Simulation summary

Crystal & Space group & Case & Functional & Remark & Lowest plasmon energy for the electric field along the most conductive direction or averaged over directions [eV] \\
\hline
PrTbTe₂ & R-3m, #166 & - & r2SCAN+rVV10, for the best-conducting or the mean polarisation & above a zero of ε1 at 2.23 eV that is too damped to count & 10.63 \\
In3TaS2 & R3m & - & r2SCAN+rVV10, for the best-conducting or the mean polarisation & above a zero of ε1 at 4.75 eV that is too damped to count & 14.86 \\
Tb3PSe2 & Immm & - & r2SCAN, for the best-conducting or the mean polarisation & - & 2.09 \\
MgSc$_3$CO$_3$ & Pm$\bar{3}$m, No. 221 & - & r2SCAN, for the best-conducting or the mean polarisation & - & 1.87 \\
La$_2$Y$_2$O$_5$ & R$\bar{3}$m, No. 166 & - & r2SCAN, for the best-conducting or the mean polarisation & - & 2.34 \\
LiGa$_2$Al & P4/mmm, No. 123 & - & r2SCAN, for the best-conducting or the mean polarisation & - & 14.21 \\
thiospinel MgZr$_2$S$_4$ & - & - & r2SCAN, for the best-conducting or the mean polarisation & - & 1.65 \\
Hf8C5 & R-3m & - & r2SCAN, for the best-conducting or the mean polarisation & above a zero of ε1 at 1.05 eV that is too damped to count & 20.62 \\
K$_2$HfTe$_2$Cl & P$\bar{3}$m1, No. 164 & - & r2SCAN+rVV10, for the best-conducting or the mean polarisation & above a zero of ε1 at 1.24 eV that is too damped to count & 10.03 \\
Li$_{16}$Cu$_{32}$GaGe$_3$Si$_{12}$ & Im$\bar{3}$m, No. 229 & - & r2SCAN, for the best-conducting or the mean polarisation & - & 2.15 \\
In3SbTe2 & Immm & - & r2SCAN+rVV10, for the best-conducting or the mean polarisation & above a zero of ε1 at 1.39 eV that is too damped to count & 14.10 \\
Mg$_7$TiNbO$_6$N$_3$ & P3m1, No. 156 & - & r2SCAN, for the best-conducting or the mean polarisation & - & 1.64 \\
In$_5$GaO$_8$ & F$\bar{4}$3m, No. 216 & - & r2SCAN+rVV10, for the best-conducting or the mean polarisation & - & 1.86 \\
1T-TaS$_2$ & - & - & r2SCAN, for the best-conducting or the mean polarisation & above a zero of ε1 at 2.75 eV that is too damped to count & 21.78 \\
Y$_4$TaN$_5$ & C2/m, No. 12 & - & r2SCAN, for the best-conducting or the mean polarisation & - & 2.07 \\
TaSe$_2$ & C2/m, No. 12 & - & r2SCAN, for the best-conducting or the mean polarisation & above a zero of ε1 at 2.64 eV that is too damped to count & 21.54 \\
PtAu$_2$Al$_6$ & Immm, No. 71 & wavelength: 633, thickness: 10 & PBEsol, for the best-conducting or the mean polarisation & - & 2.34 \\
Ba$_3$SrSi$_4$ & Pmm2, No. 25 & - & r2SCAN, for the best-conducting or the mean polarisation & above a zero of ε1 at 0.53 eV that is too damped to count & 10.86 \\
MgZr$_2$N$_3$ & Immm, No. 71 & - & r2SCAN, for the best-conducting or the mean polarisation & - & 2.14 \\
Ca$_4$MgIr & F$\bar{4}$3m, No. 216 & - & r2SCAN, for the best-conducting or the mean polarisation & - & 9.87 \\
Ba$_7$Bi$_6$InO$_{21}$ & R$\bar{3}$, No. 148 & - & r2SCAN, for the best-conducting or the mean polarisation & - & 1.69 \\
Ti$_8$O$_5$N$_3$F$_8$ & P4/mmm, No. 123 & - & r2SCAN, for the best-conducting or the mean polarisation & above a zero of ε1 at 0.80 eV that is too damped to count & 2.03 \\
TiTaN$_2$ & P6$_3$/mmc, No. 194 & - & r2SCAN, for the best-conducting or the mean polarisation & above a zero of ε1 at 3.50 eV that is too damped to count & 9.89 \\
YSnI & P4/nmm & - & r2SCAN, for the best-conducting or the mean polarisation & above a zero of ε1 at 1.33 eV that is too damped to count & 15.57 \\